otherwise H-saturated Ge(110) surface, band of the bend of GeH bonded to three Ge (2 modes per cell) beside the reacting site before the step SiH4(g) → SiH3* + H* (at two bonded surface atoms (bare Ge and bare Ge)), 1.4 nm² supercell; r²SCAN+rVV10 (remark: not checked against measurements); infrared intensity (per cell, field normal to the surface): 1.5 km/mol
α-cristobalite SiO₂(101) surface with 4.9 single silanol groups per nm², band of the O-H stretch of weakly hydrogen-bonded OH bonded to Si (2 modes per cell) at the reacting site after the step O-H* + SiMe3(NMe2) → O-SiMe3* + HNMe2, 1.6 nm² supercell; rev-vdW-DF2 (remark: not checked against measurements; the product may have lower forms); infrared intensity (per cell, field normal to the surface): 77 km/mol
otherwise H-saturated Si(110) surface, band of the antisymmetric Si-H stretch of SiH3 bonded to Si (one mode per cell) at the reacting site after the step Si2H6(g) → Si2H5* + H* (at two bonded surface atoms (bare Si and bare Ge)), 1.3 nm² supercell; GGA-PBEsol (remark: not checked against measurements; the product may have lower forms); infrared intensity (per cell, field normal to the surface): 0.5 km/mol
bare (0001)-oriented Ru, band of the antisymmetric Si-Cl stretch of Cl bonded to Ru and Si (one mode per cell) at the reacting site after the step SiCl4 → SiCl3* + Cl*, 1.0 nm² supercell; r²SCAN+rVV10 (remark: not checked against measurements; the product may have lower forms); infrared intensity (per cell, field normal to the surface): 0.0 km/mol
hydroxylated α-Al2O3(0001), with 15.3 bridging OH per nm², band of the C-C stretch of CH bonded to two C (mixed with the bend of CH bonded to two C; the 2nd highest in wavenumber of 3 such; one mode per cell) at the reacting site after the step O-H* + SiPh(OMe)3 → O-SiPh(OMe)2* + MeOH, 1.4 nm² cell; GGA-PBEsol (remark: not checked against measurements; the product may have lower forms); infrared intensity (per cell, field normal to the surface): 0.0 km/mol
Si₀.₅Ge₀.₅(100) with each dimer bearing OH at its Si end and H at its Ge end, on alternating sides from dimer to dimer along the row, band of the rock of CH3 bonded to Si (the highest in wavenumber of 3 such; 3 modes per cell) at the reacting site after the step O-H* + SiMe3(NMe2) → O-SiMe3* + HNMe2, 1.2 nm² supercell; GGA-PBEsol (remark: not checked against measurements; one random arrangement of the alloy; the product may have lower forms); infrared intensity (per cell, field normal to the surface): 48 km/mol
amorphous InGaZnO4 with 6.9 OH per nm², band of the bend of OH bonded to Ga and In (the highest in wavenumber of 3 such; one mode per cell) at the reacting site before the step O-H* + O-SiH2(NEt2)* → (O)2SiH2* + HNEt2 (earlier: SiH2(NEt2)2 binds at O-H and loses NEt2 as HNEt2), 1.2 nm² cell; r²SCAN+rVV10 (remark: not checked against measurements; one small patch, and a learned potential made the glass); infrared intensity (per cell, field normal to the surface): 5.3 km/mol
(2×2)-O/Ir(111), 0.25 ML in fcc hollow sites, band of the C-C stretch of CH bonded to two C and Ir (mixed with the bend of CH bonded to two C and Ir; the lower in wavenumber of 2 such; one mode per cell) at the reacting site after the step RuCp2 → Ru(C5H5)* + C5H5*, 1.0 nm² supercell; GGA-PBEsol (remark: not checked against measurements; the product may have lower forms); infrared intensity (per cell, field normal to the surface): 0.1 km/mol
bare (110)-oriented Mo, band of the antisymmetric Mo-N stretch of N bonded to two C and two Mo (mixed with the skeletal bend at N bonded to two C and two Mo; one mode per cell) at the reacting site before the step NMe2* + H* → HNMe2 (earlier: HNMe2 dissociates at a bond to H), 1.1 nm² supercell; rev-vdW-DF2 (remark: not checked against measurements); infrared intensity (per cell, field normal to the surface): 0.0 km/mol
β-Si3N4(0001) with 6.0 NH2 and 6.0 NH per nm², band of the antisymmetric C-H stretch of CH2 bonded to C and N (mixed with the C-H stretch of CH3 bonded to N; 2 modes per cell) at the reacting site after the step N-Hf(NH2)(NEtMe)2* + NH3 → N-Hf(NH2)2(NEtMe)* + HNEtMe (earlier: Hf(NEtMe)4 binds at N-H and loses NEtMe as HNEtMe, then NH3 replaces the grafted group's NEtMe with NH2, releasing HNEtMe), 1.5 nm² cell; GGA-PBEsol (remark: not checked against measurements; the product may have lower forms; rough, from few k-points); infrared intensity (per cell, summed over both in-plane directions): 370 km/mol
bare AlN(10-10), band of the symmetric Si-C stretch of CH3 bonded to Si (mixed with the antisymmetric Al-N stretch of N bonded to three Al and Si; the lower in wavenumber of 2 such; one mode per cell) at the reacting site after the step SiMe3(NMe2) → SiMe3* + NMe2*, 0.9 nm² cell; GGA-PBEsol (remark: not checked against measurements; the product may have lower forms; rough, from few k-points); infrared intensity (per cell, summed over both in-plane directions): 130 km/mol